Computed values

cubic Cu4 Sn1 Sr1 (F-43m)
functional: DFT (r2SCAN)
Cu–Cu nearest-neighbor distance: 2.59 Å
Cu–Sn nearest-neighbor distance: 3.05 Å
Sr–Cu nearest-neighbor distance: 3.05 Å

trigonal Ca1 Ga2 Pd2 Sc1 (P-3m1)
functional: DFT (r2SCAN)
unscreened plasma energy of the conduction electrons: 4.90 eV
smallest eigenvalue of the unscreened plasma frequency tensor: 3.90 eV
energy of the lowest plasmon mode: 12.76 eV
solar absorptance αs (opaque): 39 %
light transmittance τv of a 10 nm layer: 33 %
width of the hyperbolic region: 0.25 eV

monoclinic Cu3 Pd6 Ta1 (P2_1/m)
functional: DFT (r2SCAN)
density of states at the Fermi level: 0.39 per eV per atom

monoclinic Ag1 Bi1 Br6 Rb1 (C2)
functional: r2SCAN+rVV10
average QTAIM atomic volume of Rb: 29.6 Å3
average QTAIM atomic volume of Ag: 18.4 Å3
average QTAIM atomic volume of Bi: 22.3 Å3
average QTAIM atomic volume of Br: 41.0 Å3

tetragonal Bi1 Ni2 Zr2 (P4/mbm)
functional: DFT (r2SCAN)
enthalpy of formation: -0.4 eV atom⁻¹

rhombohedral Ag2 Br6 Cr1 Na1 (R3)
functional: r2SCAN+U+rVV10 shifted to the HSE06 gap
static index of refraction (electronic only): 2.10
ε∞: 4.39
refractive index at a wavelength of 589 nm: 2.27
birefringence in the long-wavelength limit: 0.026
optical birefringence at 589 nm: 0.033
photon energy hν at the 1 per micron onset of direct absorption: 2.31 eV

trigonal Li13 Sn5 (P-3m1)
functional: DFT (r2SCAN)
density of states at the Fermi level with spin-orbit coupling: 0.17 per eV per atom

D03 Fe3Ga (Fm-3m)
functional: DFT (r2SCAN)
per-atom electron population of the occupied Fe(3d) states: 6.8
occupied Fe 3d band centre relative to EF: -2.66 eV
per-atom electron population of the occupied Ga(4s) states: 1.3
occupied Ga 4s band centre relative to EF: -7.81 eV
per-atom electron population of the occupied Ga(4p) states: 2.9
occupied Ga 4p band centre relative to EF: -3.91 eV

Cs2SrPu2O7 (I4/mmm)
functional: DFT (r2SCAN)
valence-band separation Ev1 − Ev2 within the VBM spin channel: 0.12 eV

orthorhombic Al4 Fe1 Ir1 Y2 (Amm2)
functional: DFT (r2SCAN)
per-atom electron population of the occupied Al(3p) states: 2.3
occupied Al 3p band centre relative to EF: -2.88 eV

orthorhombic As1 Au2 Cs1 (Cmcm)
functional: hybrid DFT (HSE06)
calculated band gap: 1.5 eV

tetragonal Mn1 Rh1 Si2 Y1 (I-4m2)
functional: DFT (r2SCAN)
net spin moment: 0.0 μ_B/atom

orthorhombic Sc1 Se1 Zr2 (Cmcm)
functional: DFT (r2SCAN)
mean atoms-in-molecules (AIM) charge on Sc: 1.28 e
mean atoms-in-molecules (AIM) charge on Zr: 0.15 e
mean atoms-in-molecules (AIM) charge on Se: -1.59 e

monoclinic Pt2 Sc2 Zn3 (C2/m)
functional: DFT (r2SCAN)
L* (CIELAB colour): 79
a* value: 0.00
yellowness (b*): 10
chroma in the CIE L*a*b* colour space: 10

rhombohedral Cr3 Fe1 Ta2 (R-3m)
functional: DFT (r2SCAN)
size of the spin moment per chromium atom with spin-orbit interaction included: 0.43 Bohr magnetons
size of the spin moment per iron atom with spin-orbit interaction included: 2.40 Bohr magnetons
spin contribution to the total magnetic moment with SOC: 3.46 μB per formula unit

rhombohedral Ir2 Ni15 Sc2 (R-3m)
functional: DFT (r2SCAN)
enthalpy of formation: -0.2 eV atom⁻¹